Computed values

| formula | symmetry | system | functional | remark | result |
|---|---|---|---|---|---|
| RbSnCl₃ (rubidium tin trichloride) | Amm2, #38 | - | HSE06 | - | calculated Eg (direct) 1.223 eV; directionally averaged hole effective mass (harmonic mean) 0.108 mₑ |
| K2 Na1 Nb1 Se4 | - | (100)-oriented slab, about 12 Å thick (on the ordered crystal's own axes) | r2SCAN | - | calculated Eg (direct) 1.950 eV |
| Ba2 Li2 S5 Zr1 | C2/m, #12 | (010)-oriented surface, 6.0 Å film | HSE06 | - | calculated Eg (direct) 1.377 eV |
| BaSrSbI | R3m | (11-20) surface, 4.9 Å film | r2SCAN | - | calculated Eg (direct) 1.686 eV |
| As3 Cd2 K1 Mg2 | R-3m, #166 | - | SOGGA | doubtful: the gap is so narrow that the bands may be crossed or inverted | calculated Eg (direct) 0.083 eV |
| ScIn3S6 | P21/m | (010) surface, 3.8 Å film | HISS | - | calculated Eg (direct) 3.110 eV |
| As1 Au1 O4 | I-4, #82 | (100)-oriented surface, 15.1 Å film | PBEsol+D3(BJ) | - | calculated Eg (direct) 1.590 eV |
| B1 Cs3 P2 | C2/c, #15 | (110)-oriented surface, 19.8 Å film | HSE06 | - | calculated Eg (direct) 1.840 eV |
| Cs2 F6 Ir1 K1 | Fm-3m, #225 | - | HISS | - | calculated Eg (direct) 5.935 eV |
| H2 In1 O5 P1 | P-1, #2 | (001)-oriented surface, 13.0 Å film | HSE06 | - | calculated Eg (direct) 5.144 eV |
| InB3N4 | P3m1 | (11-20) surface, 4.1 Å film | r2SCAN+SOC | - | calculated Eg (direct) 0.679 eV |
| β-boron trioxide | Cmc2₁, #36 | (010)-oriented surface, 6.9 Å film | HSE06 | - | calculated Eg (direct) 8.437 eV |